Crystal, Symmetry, System, Theory, Minimum optical phonon frequency ω_min at the Γ point (imaginary modes negative) [cm^-1]
Ti8Ni3Ag, P4/mmm, -, PET-OMat-S (machine-learned potential), 55.39
CuGa2Te4, P-42m, -, PBEsol, 55.61
FePdMg2N, P4/mmm, -, MACE-MPA-0 (machine-learned potential), 85.11
Hf2Ti2Ge3, C2/m, -, MACE-MPA-0 (machine-learned potential), 64.87
C5Cl2BrI2N, P2_1/c, -, LDA, 15.76
VNiPd, Pmmn, -, PET-OMat-S (machine-learned potential), 76.34
La3In3Se2S4, P1, -, PBEsol, 36.91
LaScO, P4/nmm, -, r2SCAN, 46.70
Hf6C, P-31m, -, PBEsol, 84.79
Sn3As4, P-43m, under an applied pressure of 2 GPa, r2SCAN, 58.76
TiCu3, Pm-3m, -, PBEsol, 135.7
Ag4CuAuNb2Te8, I-4m2, -, PET-OMat-S (machine-learned potential), 22.19
Fe3Co4Mn3, P3m1, -, MACE-MPA-0 (machine-learned potential), 42.20
IrRu7, Fm-3m, -, MACE-MPA-0 (machine-learned potential), 84.36
HfTa6P4, P-6m2, -, PBEsol, 28.91
YSc4Ir5, P4/mmm, -, PBEsol, 47.24